Computed values

DFT (PBEsol) gives the (001) surface plane of FeNi (P4/mmm, tetragonal) (L1₀, 17.7 Å slab relaxed in a 1×1 surface cell, cleaved between planes 1.77 Å apart, Ni-terminated on one face and Fe-terminated on the other, Fe atom 1.68 Å below the outermost atom of the Ni-terminated face) an outward displacement from the bulk site of 0.00 Å, a lateral displacement from the bulk site of 0.00 Å, a Bader charge of 0.27 e, a shortest Fe-Ni distance of 2.426 Å and an atomic magnetic moment of 2.54 μB.

DFT (PBEsol) predicts that the step along [010] on the (100) surface of Pt (Fm-3m) (unreconstructed, one layer high, from the vicinal (701) surface with terraces 13.7 Å wide, mean over the Pt atoms with 8 neighbours within 3.32 Å) has an outward displacement from the bulk site (normal to the vicinal surface) of -0.09 Å, a mean change in its bond lengths from the bulk of -1.0 % and a centre of its occupied d states (relative to the Fermi level) of -2.63 eV.

DFT (r2SCAN) gives the (111) surface plane of BP (F4̄3m, cubic) (slab thickness 18.3 Å, surface cell 1×1, ions relaxed, plane spacing d = 1.96 Å at the cut, as-cut terminations B and P, B side, P atom at depth 0.38 Å (outermost atom at 0)) (remark: may depend on the slab's thickness) an outward displacement from the bulk site of 0.06 Å, a lateral displacement from the bulk site of 0.00 Å, a Bader charge of -1.04 e, a shortest P-B distance of 1.89 Å and an atomic magnetic moment of 0.04 μB.

DFT (r2SCAN) gives the (210) surface of NiAl (Pm-3m) (15.4 Å slab, relaxed in the 1×1 cell, cut between atomic planes 0.64 Å apart, with Ni outermost on one side and Al on the other, on the side cut with Ni outermost, for the Al atom 0.42 Å below the outermost atom) (remark: r2SCAN probably overstates the clean faces' magnetism) an outward displacement from the bulk site of 0.06 Å, a lateral displacement from the bulk site of 0.02 Å, a Bader charge of 1.54 e and a shortest Al-Ni distance of 2.425 Å.

DFT (PBEsol) predicts that the open step along [11-2] on the (111) surface of NiSi2 (fluorite structure, unreconstructed, terrace ending in a whole Si-Ni-Si layer, one layer high, from the vicinal (375) surface with terraces 9.5 Å wide, lowest-energy edge termination in PBEsol at midway chemical potentials, whose least coordinated atom is Si with 5 neighbours, with 1 more Si atom per period than the crystal and its terraces would have, mean over the Ni atoms with 7 neighbours within 2.80 Å) has an outward displacement from the bulk site (normal to the vicinal surface) of -0.03 Å, a mean change in its bond lengths from the bulk of -0.5 % and a centre of its occupied d states (relative to the Fermi level) of -3.19 eV.

DFT (PBEsol) gives the open step along [11-2] on the Ti-ended (111) surface of TiN (Fm-3m) (unreconstructed, one layer high, from the vicinal (375) surface with terraces 7.4 Å wide, lowest-energy edge termination in PBEsol at midway chemical potentials, whose least coordinated atom is Ti with 3 neighbours, with 1 more N atom per period than the crystal and its terraces would have, for the Ti atom with 5 neighbours within 2.53 Å) an outward displacement from the bulk site (normal to the vicinal surface) of -0.07 Å, a mean change in its bond lengths from the bulk of -1.3 % and a centre of its occupied d states (relative to the Fermi level) of -3.28 eV.

DFT (r2SCAN) predicts that the (10-10) surface of ZrB2 (P6/mmm) (AlB2-type structure, 16.5 Å slab, relaxed in the 1×1 cell, cut between atomic planes 0.91 Å apart, with B outermost on one side and Zr on the other, on the side cut with B outermost, for the Zr atom 1.53 Å below the outermost atom) (remark: r2SCAN probably overstates the clean faces' magnetism) has an outward displacement from the bulk site of -0.02 Å, a lateral displacement from the bulk site of 0.00 Å, a Bader charge of 1.63 e and a shortest Zr-B distance of 2.347 Å.

DFT (PBEsol) predicts that a kink in the [1̄11]-directed step bounding the (211) terrace of Mo (Im3̄m, cubic) (unreconstructed kinked (15 5 8) surface with 10.6 Å terraces and a kink every 8.1 Å, mean over Mo sites with CN = 10 (r_cut = 3.25 Å)) has an outward displacement from the bulk site (normal to the vicinal surface) of -0.09 Å, a mean change in its bond lengths from the bulk of -1.8 % and a centre of its occupied d states (relative to the Fermi level) of -2.40 eV.